rVV10 gives SnTe (space group P2_1/m) a ⟨dNN⟩ (Te site, 3-fold coordination) of 3.146 Å.
HSE predicts that Pb5SSe4 (space group C2/m) (-1% isotropic strain within the (001) plane) has a computed Eg (direct) of 0.757 eV, a strain energy Es of 1.861 meV/atom and a half-trace of the in-plane stress tensor (compression negative) of -1.041 GPa.
PET-OMat-S (machine-learned potential) gives IrMnHf (space group Imma) a K0 of 184 GPa.
r²SCAN predicts that Nb5Sn (space group Cmmm) has an E_f of -0.13 eV atom⁻¹.
r²SCAN gives H4PbPCl3 (space group R3) a computed Eg (direct) of 2.576 eV.
HSE gives Ag2Ni2TeO6 (space group C2/m) a net magnetic moment μ of 0.36 μB/atom.
HSE gives ZnBeGe2N4 (space group I-42m) a computed E_gap of 3.71 eV.
r2SCAN+D3(BJ) predicts that Se2S (space group P1) (-3.6% isotropic strain within the (001) plane) has a volume of 28.0 Å^3/atom.
WC predicts that ZrHfC2 (space group P-3m1) (remark: doubtful: it includes the strain energy of another functional's geometry) has an E_f of -0.94 eV atom⁻¹.
GGA-PBEsol predicts that Y6N5F (space group C2/m) (-1% isotropic strain within the (001) plane) has a DOS within ~0.4 eV of EF of 0.199 states/eV per atom, a strain energy Es of 3.046 meV/atom and a half-trace of the in-plane stress tensor (compression negative) of -3.316 GPa.
DFT-LDA predicts that FeMn2As (space group F-43m) has a net magnetic moment μ of 0.74 μB/atom.
HSE gives BiCaSbB2O7 (space group R3) a volumetric mass density of 5.528 g/cm^3, a mean nearest-neighbor separation of 1.642 Å, an a-axis length of 4.953 Å, a c of 21.39 Å and a ⟨dNN⟩ (Ca site, 6-fold coordination) of 2.437 Å.
SOGGA11 gives ZrMgS2 (space group P6_3/mmc) (cell parameters taken from MgZrSe2) a C33 of 129.0 GPa, a C44 of 33.97 GPa, a νH of 0.199, a longitudinal wave speed cL in a polycrystal of 5.374 km/s, a polycrystalline transverse sound velocity of 3.296 km/s and an elastic-constant Debye temperature TD of 397.4 K.
SevenNet-l3i5 (machine-learned potential) gives Zr4C2NO (space group R-3m) a C44 of 87.78 GPa, a νH of 0.307, a longitudinal wave speed cL in a polycrystal of 7.096 km/s, a polycrystalline transverse sound velocity of 3.746 km/s and an elastic-constant Debye temperature TD of 531.7 K.
rMS-RPBEl gives BaAu4Bi4 (space group I4/m) (remark: doubtful) a DOS within ~0.2 eV of EF of 0.353 states/eV per atom.
HSE12 gives CaO (-2.4% isotropic strain within the (110) plane) a CBM effective mass of 0.53 m₀. Experimentally, unstrained CaO (phase not stated) has an electron mass of 0.68 m_e (700 to 800 K, polaron, Hall mobility).